First-principles data

Be12Au in I4/mmm, neutral N interstitial, 52-atom cell | r2SCAN meta-GGA | maximum displacement of a host atom from its unrelaxed position 0.478 Å
SrTeO4 in P2/c | HSE06 hybrid DFT | a 5.440 Å | b-axis length 6.144 Å | c lattice constant 5.250 Å | density 5.290 g/cm³ | mean distance to the closest neighbouring atom 1.987 Å | ∠(a, c) of the conventional cell 92.70 deg
Mg-Zr-Ir compound Mg2ZrIr3 in Cmmm | HSE06 hybrid DFT (remark: doubtful: it includes the strain energy of another functional's geometry) | heat of formation -0.77 eV per atom
6R-TaSe2, Bi replacing Se (Bi_Se) (site 1 of 4), 1 of 16 replaced | HSE06+D3(BJ) | substitution energy E_sub 1.63 eV
MgSn4Se5 (magnesium tin selenide) in C2/m, I replacing Se (I_Se) (site 2 of 3), 1 of 15 replaced | r2SCAN-L (remark: doubtful: it includes the strain energy of another functional's geometry) | substitution energy E_sub 0.63 eV
FrKI2 (francium potassium iodide) in R-3m | DFT (PBEsol) | volume per atom 50.4 Å³ per atom
Sc5Se4S in I4/m, (110) surface, 12.0 Å film | r2SCAN meta-GGA | mean distance to the closest neighbouring atom 2.580 Å | height difference between the highest and lowest nuclei in the film 11.17 Å | shortest interatomic distance d_min 2.443 Å
NbW2 in Cmmm, (100) surface, 8.0 Å film | r2SCAN meta-GGA | calculated band gap 0.00 eV
BeHgS2 (beryllium mercury sulfide) in Pna21, (100) face, film 9.6 angstroms in thickness | HSE12s | calculated smallest direct gap 2.849 eV
Ag-Al compound Ag3Al in C2/c, (001) face, film 7.0 angstroms in thickness | HSE06 hybrid DFT (remark: doubtful: it includes the strain energy of another functional's geometry) | surface energy per unit area 0.83 J/m2
InAl5N3P3 in P3m1 | r2SCAN-L | electronic density of states near the Fermi level (within about 0.4 eV) 0.070 states/eV per atom
In3Ga2P5 in C2, Se substituting for P (site 1 of 3), 1 in 15 | HSE06 hybrid DFT | calculated largest energy gap near the Fermi level 1.574 eV | calculated energy of the lowest unoccupied state relative to the highest occupied state 0.000 eV
MgNiO3 (magnesium nickel oxide) in R-3 | MACE-MPA-0 (machine-learned potential) | elastic modulus C44 76.63 GPa | VRH Poisson's ratio 0.297 | v_L (polycrystal) 7.463 km s⁻¹ | v_t (polycrystal) 4.009 km s⁻¹ | elastic Debye temperature θ_D 626.7 K
Hf3ZnO (hafnium zinc oxide) in Cmcm | r2SCAN meta-GGA | a 3.351 Å | b-axis length 11.06 Å | c lattice constant 8.727 Å | density 12.66 g/cm³ | mean distance to the closest neighbouring atom 2.358 Å | shortest interatomic distance d_min 2.254 Å
K2Se5 (potassium selenide) in C2/m, (010) face, film 12.4 angstroms in thickness | DFT (PBEsol) | electron affinity 3.84 eV
Hf-Fe-Sn compound HfFe6Sn6 in P6/mmm | MACE-MPA-0 (machine-learned potential) (remark: not the ground state) | volume per atom 16.9 Å³ per atom
CaBi2O4 (calcium bismuth oxide) in C2/m | r2SCAN meta-GGA | volume per atom 17.3 Å³ per atom
Sc-Cu-Sn compound Sc3Cu4Sn2 in P31m, Pt replacing Cu (Pt_Cu) (9-fold site), 1 of 12 replaced | DFT (PBEsol) | electronic density of states near the Fermi level (within about 0.4 eV) 0.606 states/eV per atom
Mg3Cd2Zn2O7 in Cm, neutral Zn vacancy (site 1 of 2), 42-atom cell | DD-PBE0 | calculated largest energy gap near the Fermi level 1.405 eV | calculated energy of the lowest unoccupied state relative to the highest occupied state 0.821 eV | net μ_spin per cell 2 μ_B | maximum local spin moment 0.741 μ_B
Ca-Pt-Ga compound CaPtGa in P-6m2, (11-20) face, film 4.3 angstroms in thickness | HISS | WF 3.21 eV
Ni-Ag-In compound Ni5AgIn9 in P31m | DFT (PBEsol) | heat of formation -0.16 eV per atom
Hf3Se4Te2 in C2/m, 2D form, 1 ML | HSE06+D3 | electron affinity 4.72 eV
Mo2GaC MAX phase in P63/mmc, Nb substituting for Mo, 1 in 16 | r2SCAN meta-GGA | electronic density of states near the Fermi level (within about 0.4 eV) 0.553 states/eV per atom
Ta4SiSe8 in F-43m, (001) surface, 10.3 Å film | DFT (PBEsol) | electronic density of states near the Fermi level (within about 0.2 eV) 0.343 states/eV per atom